Computed values

Within HSE06, the Si_2O≡Si• dangling bond with added CH₃, near the HfO₂/Si(001) interface (0.5 Å into the Si from interface 1, the upper (001) face of Si against HfO2) (remark: one site in one model; shallow levels aren't counted; a lower structure may be missing) is found to have a thermodynamically stable charge state across the entire band gap of Si of 0.00 e. O-vacancy defect near the interface between SiO₂ and Si(110) (0.7 Å into the amorphous SiO2 from interface 1, at a site bonded to 2 Si) was studied in HISS (remark: one site in one model; shallow levels aren't counted), where its thermodynamically stable charge state across the entire band gap of Si equals 0.00 e. an N DB (two Si backbonds) + H near the Si₃N₄/Si(001) interface (0.6 Å into the Si from interface 1) was studied in HISS (remark: one site in one model; shallow levels aren't counted; a lower structure may be missing), where its thermodynamically stable charge state across the entire band gap of Si equals 0.00 e. Within HISS, N-vacancy defect near the interface between Si₂N₂O and Si(001) (2.4 Å into the amorphous Si2N2O from interface 1, at a site bonded to 3 Si) (remark: one site in one model; shallow levels aren't counted; the defect moves or rebonds away from this site) is found to have a thermodynamically stable charge state across the entire band gap of Si of 1 e. Within r2SCAN, an O vacancy near the interface of HfO2/SiO2 on Si(001) (model 2) (3.7 Å into the amorphous HfO2 from interface 3, the second interface of SiO2 with HfO2, at a site bonded to 3 Hf) (remark: one site in one model; shallow levels aren't counted; a lower structure may be missing) is found to have a thermodynamically stable charge state across the entire band gap of Si of 2 e. A Si dangling bond (backed by three Si, a centre of the Pb family) with added O near the interface of Si₄O₅N₂/Si(001) (0.9 Å into the Si from interface 1) was studied in r2SCAN (remark: one site in one model; shallow levels aren't counted; a lower structure may be missing; the passivant also bonds to other atoms; its rebonding leaves an atom further out short of a bond), where its thermodynamically stable charge state across the entire band gap of Si equals 0.00 e. an O vacancy near the interface of Al₂O₃/SiO₂ on Si(001) (0.9 Å into the amorphous SiO2 from interface 4, the lower (001) face of Si against SiO2, at a site bonded to 2 Si) was studied in r2SCAN (remark: one site in one model; shallow levels aren't counted), where its thermodynamically stable charge state across the entire band gap of Si equals 0.00 e. a near-interface Si dangling bond (back-bonds to 2 Si, 1 O) with its Si replaced by B, Al₂O₃ on Si(001) (0.6 Å into the Si from interface 1, the upper (001) face of Si against Al2O3) was studied in r2SCAN (remark: one site in one model; shallow levels aren't counted), where its thermodynamically stable charge state across the entire band gap of Si equals 0.00 e. Zr on Si's site near the interface of Hf0.5Zr0.5O2/SiO2 on Si(001) (0.4 Å into the amorphous SiO2 from interface 3, the second interface of SiO2 with Hf0.5Zr0.5O2, at a site bonded to 4 O) was studied in r2SCAN (remark: one site in one model; shallow levels aren't counted), where its thermodynamically stable charge state across the entire band gap of Si equals 0.00 e.